Formula; Case; Theory; Remark; Result
Mo(111) slab with a single Mg-for-Mo substitution at 0.7 Å depth; -; rev-vdW-DF2; this method missed its lab check on pure metals; "substitution energy E_sub (Mg on the Mo site, elemental solid reference states) 0.50 eV; ΔE_seg (this site minus the equivalent site at 5.2 Å depth) -0.79 eV"
Zr_Ir in IrSi(011) (Si-terminated, site depth 0.8 Å); crystal axes b, a, c in order of increasing length; r²SCAN+rVV10 on rescaled rev-vdW-DF2 geometries; the same calculation in rev-vdW-DF2 missed its lab check on pure metals; substitution energy E_sub (Zr on the Ir site, elemental solid reference states) 0.06 eV
ferromagnetic Ni(111) with one Ni atom at a depth of 2.0 Å replaced by Ta; -; BEEF-vdW on rescaled rev-vdW-DF2 geometries; the same calculation in rev-vdW-DF2 missed its lab check on pure metals; "Ta_Ni defect formation energy (μ_Ta from solid Ta, μ_Ni from ferromagnetic bulk Ni) -1.15 eV; ΔE_seg (this site minus the equivalent site at 4.0 Å depth) -0.28 eV"
Ag in place of one Ti atom 4.2 Å below the Si-terminated C49-TiSi2(021) surface; axes a < c < b; BEEF-vdW on rescaled rev-vdW-DF2 geometries; "the same calculation in rev-vdW-DF2 missed its lab check on pure metals; the real surface would probably be partly covered by its own adatoms"; "substitution energy E_sub (Ag on the Ti site, elemental solid reference states) 4.48 eV; ΔE_seg (this site minus the equivalent site at 4.5 Å depth) 0.10 eV"